Simulation summary

| crystal | space group | theory | remark | result |
|---|---|---|---|---|
| monoclinic BaLa2ZrO6 | P21/c | DFT (PBEsol) | - | VRH shear modulus G 43.15 GPa; isotropic Young's modulus in the Voigt–Reuss–Hill (VRH) scheme 112.1 GPa; Poisson's ratio νH in the Hill approximation 0.299; aggregate compressional wave velocity VP 5.023 km s⁻¹; vt (polycrystal) 2.691 km s⁻¹ |
| rock-salt CdO | - | DFT (PBE) | doubtful | VRH shear modulus G 43.15 GPa; isotropic Young's modulus in the Voigt–Reuss–Hill (VRH) scheme 116.2 GPa; elastic tensor component C11 178.6 GPa; elastic tensor component C12 99.59 GPa; elastic tensor component C44 45.77 GPa; Poisson's ratio νH in the Hill approximation 0.346 |
| rhombohedral Ga7P4Sb3 | R3 | PET-OMAD-S (machine-learned potential) | - | VRH shear modulus G 37.19 GPa; isotropic Young's modulus in the Voigt–Reuss–Hill (VRH) scheme 93.54 GPa; elastic tensor component C11 120.5 GPa; elastic tensor component C12 39.12 GPa; elastic tensor component C13 32.22 GPa; elastic tensor component C33 130.2 GPa |
| tetragonal Sr3Ca5 | I4/mmm | MACE-MPA-0 (machine-learned potential) | - | VRH shear modulus G 6.42 GPa; isotropic Young's modulus in the Voigt–Reuss–Hill (VRH) scheme 16.92 GPa; maximum zone-centre vibrational frequency of the computational cell 136.9 cm^-1; ΔE_mix vs. Fm-3m Sr and Fm-3m Ca 16.85 meV per atom; Poisson's ratio νH in the Hill approximation 0.317; aggregate compressional wave velocity VP 3.420 km s⁻¹ |
| rhombohedral Pb4S2SeTe | R3m | DFT (PBE) | - | VRH shear modulus G 27.14 GPa; isotropic Young's modulus in the Voigt–Reuss–Hill (VRH) scheme 68.28 GPa; elastic tensor component C11 81.23 GPa; elastic tensor component C12 25.34 GPa; elastic tensor component C13 35.24 GPa |
| tetragonal ZnCdO2 | P4/mmm | MACE-MPA-0 (machine-learned potential) | - | VRH shear modulus G 52.59 GPa; isotropic Young's modulus in the Voigt–Reuss–Hill (VRH) scheme 140.9 GPa; formation energy referenced to the Fm-3m phases of CdO and ZnO 99.75 meV per atom; Poisson's ratio νH in the Hill approximation 0.339; aggregate compressional wave velocity VP 5.473 km s⁻¹; vt (polycrystal) 2.698 km s⁻¹ |
| YIn3Ga3AlN8 | Pm | PET-MAD-S 1.6+D3(BJ) (machine-learned potential) | - | VRH shear modulus G 65.37 GPa; isotropic Young's modulus in the Voigt–Reuss–Hill (VRH) scheme 172.3 GPa; maximum zone-centre vibrational frequency of the computational cell 789.6 cm^-1; formation energy referenced to the Pm phases of In4Ga3AlN8 and Y4Ga3AlN8 6.490 meV per atom; Poisson's ratio νH in the Hill approximation 0.318; aggregate compressional wave velocity VP 6.374 km s⁻¹ |
| triclinic Ga8Al2As3PSb6 | P1 | PET-MAD-S 1.6+D3(BJ) (machine-learned potential) | - | VRH shear modulus G 35.29 GPa; isotropic Young's modulus in the Voigt–Reuss–Hill (VRH) scheme 88.24 GPa; maximum zone-centre vibrational frequency of the computational cell 375.4 cm^-1; formation energy referenced to the Cm phases of Ga4AlAs2Sb3 and Ga4AlP2Sb3 -1.426 meV per atom |
| rhombohedral Mg3ZnSn2O8 | R-3m | DFT (PBE) | - | VRH shear modulus G 61.42 GPa; isotropic Young's modulus in the Voigt–Reuss–Hill (VRH) scheme 161.1 GPa; maximum zone-centre vibrational frequency of the computational cell 671.9 cm^-1; formation energy referenced to the Fd-3m phases of Zn2SnO4 and Mg2SnO4 -1.465 meV per atom; Poisson's ratio νH in the Hill approximation 0.311; aggregate compressional wave velocity VP 6.634 km s⁻¹ |
| tetragonal TiTaO4 | I-4m2 | MACE-MPA-0 (machine-learned potential) | - | VRH shear modulus G 20.26 GPa; isotropic Young's modulus in the Voigt–Reuss–Hill (VRH) scheme 57.63 GPa; elastic tensor component C11 208.9 GPa; elastic tensor component C12 204.6 GPa; elastic tensor component C13 87.11 GPa; elastic tensor component C33 108.7 GPa |
| CdTaVO6 | Cm | SevenNet-0 (machine-learned potential) | - | VRH shear modulus G 39.16 GPa; isotropic Young's modulus in the Voigt–Reuss–Hill (VRH) scheme 103.9 GPa; maximum zone-centre vibrational frequency of the computational cell 832.2 cm^-1; Poisson's ratio νH in the Hill approximation 0.326; aggregate compressional wave velocity VP 4.948 km s⁻¹; vt (polycrystal) 2.514 km s⁻¹ |
| InAlO3 | R3m | DFT (PBEsol) | - | VRH shear modulus G 88.57 GPa; isotropic Young's modulus in the Voigt–Reuss–Hill (VRH) scheme 231.1 GPa; elastic tensor component C11 302.9 GPa; elastic tensor component C12 156.4 GPa; elastic tensor component C13 132.1 GPa |